DFT results

HSEsol predicts that ScAu(110) surface [Pm-3m] (4.7 Å film) has a calculated band-gap energy of 0.00 eV. When bulk ScAu (CsCl type, Pm-3m) is measured, the band gap is 0 eV (a metal, no gap). rSCAN gives CsCl-type iron monosilicide an average DOS within approximately ±0.4 eV of the Fermi level of 0.485 states/eV per atom. SevenNet-0 (machine-learned potential) predicts that a neutral Si vacancy (site 2 of 2) in HfTiSi2O8 [P3] (36-atom cell, from the pure elements) has an E_f of 13.77 eV. DFT (PBEsol) gives Hf6In2N [Fm-3m] an average DOS within approximately ±0.4 eV of the Fermi level of 0.802 states/eV per atom.